Q: What does scalar-relativistic ωB97M-V give for the silicon–bismuth neutral-atom pair in isolation (lowest state found, referenced to the free atoms) (remark: not checked against measurements; lacks spin-orbit coupling, which matters here)?
A: The interaction potential at an internuclear distance of 1.6 Å is 10.66 eV, the interaction potential at an internuclear distance of 1.8 Å is 2.666 eV, the interaction potential at an internuclear distance of 2 Å is -0.859 eV and the interaction potential at an internuclear distance of 2.2 Å is -2.084 eV.

Q: What does scalar-relativistic LDA give for an isolated pair of neutral Ti and Tc atoms (lowest electronic state found, relative to the separate atoms) (remark: not checked against measurements)?
A: The interaction potential at an internuclear distance of 1.2 Å is 26.43 eV, the interaction potential at an internuclear distance of 1.3 Å is 11.10 eV, the interaction potential at an internuclear distance of 1.4 Å is 1.975 eV, the interaction potential at an internuclear distance of 1.5 Å is -3.141 eV, the interaction potential at an internuclear distance of 1.6 Å is -5.715 eV and the interaction potential at an internuclear distance of 1.8 Å is -6.873 eV.

Q: What does scalar-relativistic r2SCAN give for the niobium–osmium neutral-atom pair in isolation (lowest state found, referenced to the free atoms) (remark: not checked against measurements)?
A: The interaction potential at an internuclear distance of 0.35 Å is 10444.2 eV, the interaction potential at an internuclear distance of 0.4 Å is 7168.2 eV, the interaction potential at an internuclear distance of 0.45 Å is 5013.2 eV, the interaction potential at an internuclear distance of 0.5 Å is 3536.3 eV, the interaction potential at an internuclear distance of 0.6 Å is 1883.6 eV and the interaction potential at an internuclear distance of 0.7 Å is 1079.8 eV.

Task: estimate the scalar-relativistic Hartree-Fock result for the aluminum–hafnium neutral-atom pair in isolation (lowest state found, referenced to the free atoms) (remark: not checked against measurements).
Answer: interaction potential at an internuclear distance of 0.25 Å 8876.5 eV, interaction potential at an internuclear distance of 0.3 Å 5619.9 eV, interaction potential at an internuclear distance of 0.35 Å 3738.1 eV, interaction potential at an internuclear distance of 0.4 Å 2595.2 eV, interaction potential at an internuclear distance of 0.45 Å 1855.1 eV and interaction potential at an internuclear distance of 0.5 Å 1346.7 eV